{"compound": "half-Heusler YPtSb", "method": "r²SCAN+rVV10", "formation energy from the elements [eV per atom]": -1.34}
{"compound": "cubic AlCr₄Se₈", "space_group": "F-43m", "method": "r²SCAN", "density [g/cm³]": 5.10, "E_compound − E_competing phases [meV per atom]": 11, "atomisation energy per atom [eV per atom]": 3.74, "density of states at the Fermi level [per eV per atom]": 0.68}